Computed values

1. amorphous Al2O3 film surface with an areal OH density of 7.2/nm², reaction C4H12NOSi* + H2O → C4H13NOSi + OH* at a full inhibitor layer of bis(dimethylamino)dimethylsilane (bound by SiMe2(NMe2)2 + H* → SiC4H12N* + C2H7N; 1.8 per nm²), 1.11 nm² supercell: r2SCAN+rVV10 (remark: this method missed its lab check on layers' densities and losses; one patch of a glass that a learned potential made; the slab has a lower form) activation barrier from the adsorbed state 1.18 eV, apparent barrier (transition state vs. separated reactants) 0.30 eV, energy of the adsorbed products relative to the separated reactants 0.27 eV, ΔE, separated reactants → separated products 0.99 eV, by-product desorption energy 0.72 eV
2. H-terminated Si(001)-(2×1) under +3.0% in-plane strain, reaction GeH4(g) + H* → GeH3* + H2(g) (exchange with a surface group; the two bonds swap partners) at a surface Si atom, 2.51 nm² surface cell: HSE06-D3(BJ)//r2SCAN+rVV10 with a ωB97M-V cluster correction (remark: not checked against measurements; a lower path may exist) activation energy from the adsorbed state 2.86 eV, apparent activation energy (TS relative to the separated reactants) 2.57 eV, energy barrier of the reverse surface reaction, from adsorbed products 2.83 eV, energetic span δE, max(E_j − E_i) with state j after state i, desorption included 2.86 eV
3. amorphous SiO2 film surface with an areal OH density of 4.1/nm², reaction OH* + BuSH → SBu* + H2O (BuSH = butanethiol), 1.45 nm² supercell: rev-vdW-DF2//r2SCAN+rVV10 (remark: r2SCAN+rVV10 missed its lab check on barriers; one patch of a glass that a learned potential made; the slab has a lower form) activation barrier from the adsorbed state 1.58 eV, apparent barrier (transition state vs. separated reactants) 0.68 eV
4. a-Si3N4 surface bearing 4.3 NH2 groups and 4.3 NH groups per nm², reaction N-H* + SiPh(OMe)3 → N-SiPh(OMe)2* + MeOH (SiPh(OMe)3 = trimethoxy(phenyl)silane), 1.16 nm² supercell: r2SCAN+rVV10 (remark: this method missed its lab check on barriers; its edge-sharing tetrahedra may be unusually reactive; one patch of a glass that a learned potential made; the adsorbed and transition states count from slightly different forms of the surface; the slab has a lower form) activation barrier from the adsorbed state 1.32 eV
5. (100)-oriented β-ZrF4 surface, ligand transfer F* + AlCl(CH3)2 → CH3* + AlFCl(CH3), which hands CH3 to a top Zr atom (originally bonded to 6 F), 1.54 nm² surface cell: rev-vdW-DF2//r2SCAN+rVV10 (remark: r2SCAN+rVV10 missed its lab check on barriers; a higher saddle may lie on the way; the barrier may be largely the molecule's release from another site) activation energy from the adsorbed state 0.90 eV, energy of the transition state relative to the isolated reactants -0.56 eV, transition-state energy relative to the adsorbed products 0.55 eV, highest overall barrier between any state and a later state, with the desorption step counted 1.92 eV
6. otherwise H-covered Si(001)-2×1, reaction BH3(g) → BH2* + H* (dissociative adsorption; BH2 goes to the Ge atom and H to the Si atom) at the two atoms of one dimer (bare Si and bare Ge), 2.36 nm² cell: rev-vdW-DF2//r2SCAN+rVV10 (remark: r2SCAN+rVV10 missed its lab check on barriers) activation energy from the adsorbed state 0.07 eV, apparent activation energy (TS relative to the separated reactants) -1.66 eV
7. amorphous InGaZnO4 film surface with an areal OH density of 6.9/nm², reaction O-H* + Ru(EtCp)2 → O-Ru(EtCp)* + EtCpH (Ru(EtCp)2 = bis(ethylcyclopentadienyl)ruthenium), 1.16 nm² supercell: HSE06-D3(BJ)//r2SCAN+rVV10 (remark: r2SCAN+rVV10 missed its lab check on barriers; crowded by its periodic images; one patch of a glass that a learned potential made; the slab has a lower form) activation barrier from the adsorbed state 2.11 eV
8. amorphous HfO2 surface with an F coverage of 6.7 nm⁻², etch step *HfF5 + *O + HF(g) + H2O(g) → *HfF5-F + *O-H + H2O(g) (HF splitting its H-F bond over HfF5 and O, with H2O as the proton's relay), at a site where one Hf atom starts bonded to F at 1.89, F at 2.06, F at 2.09, F at 2.15, F at 2.16, O at 1.96 Å, 1.19 nm² cell: HSE06-D3(BJ)//r2SCAN+rVV10 (remark: not checked against measurements; a barrierless path may exist; a higher saddle may lie on the way; a lower path may exist; one patch of a glass that a learned potential made; one site of one small amorphous model; the saddle may be that of another motion; the surface is metastable, as it has a lower form) activation energy from the adsorbed state 0.90 eV, energy of the transition state relative to the isolated reactants -0.94 eV, transition-state energy relative to the adsorbed products 0.45 eV